DFT results

vdW-DF-cx predicts that B<sub>2</sub>Nb<sub>5</sub>P in I4/mcm has a DOS near E<sub>F</sub> (about ±0.4 eV) of 0.295 states/eV per atom.
DFT (PBEsol) predicts that Ti on the Pd site in δ-Al<sub>3</sub>Pd<sub>2</sub> (1 in every 18 substituted) has a DOS near E<sub>F</sub> (about ±0.4 eV) of 0.321 states/eV per atom.
MS-B86bl gives Pb substituting for Al (site 2 of 3) in La2PtCu3Al4 in C222 (1 in 12) a DOS near E<sub>F</sub> (about ±0.4 eV) of 0.604 states/eV per atom.
r²SCAN+SOC gives neutral N in an interstitial position in Cu<sub>4</sub>Ge<sub>4</sub>Ta<sub>5</sub> in P-1 (26-atom simulation cell) a DOS near E<sub>F</sub> (about ±0.4 eV) of 0.307 states/eV per atom.
hybrid DFT (HSE06) predicts that Ge on the Ga site in GaMg<sub>2</sub>O<sub>6</sub>Pt in R3 (1 in every 4 substituted) has a DOS near E<sub>F</sub> (about ±0.4 eV) of 0.287 states/eV per atom.
DFT (LDA) gives Ca2Zn7Al in P-4m2 a DOS near E<sub>F</sub> (about ±0.4 eV) of 0.471 states/eV per atom.
r²SCAN+rVV10 predicts that A15 AlV<sub>3</sub> has a DOS near E<sub>F</sub> (about ±0.4 eV) of 1.214 states/eV per atom, a spin polarization near E<sub>F</sub> of -12.57 % and a highest spin magnetic moment among all atomic sites of 0.440 μ_B.
hybrid DFT (HSE06) gives a neutral S vacancy (next to 1 Ag and 3 Ni) in AgNi<sub>6</sub>S<sub>8</sub> in R-3 (30-atom simulation cell) a DOS near E<sub>F</sub> (about ±0.4 eV) of 0.302 states/eV per atom.